{"compound": "O-deficient orthorhombic Pca2_1 ZrO2 with uncompensated vacancies on 4.69% of the O sites", "system": "Zr32O61 periodic cell, no epitaxial constraint, relaxed lattice", "method": "DFT-PBEsol", "remark": "not checked against measurements", "a-axis lattice parameter [angstrom]": 5.253, "b-axis lattice parameter [angstrom]": 5.054, "c-axis lattice parameter [angstrom]": 5.039}
{"compound": "polar orthorhombic (Pca21) Hf0.5Zr0.5O2 with Ba on 3.12% of the cation sites and compensating vacancies on 1.56% of the O sites", "system": "(111) film at +1% biaxial strain, one quasi-random Zr16Hf15BaO63 cell", "method": "r²SCAN+rVV10", "remark": "not checked against measurements", "a-axis lattice parameter [angstrom]": 5.294, "b-axis lattice parameter [angstrom]": 5.065, "c-axis lattice parameter [angstrom]": 5.104}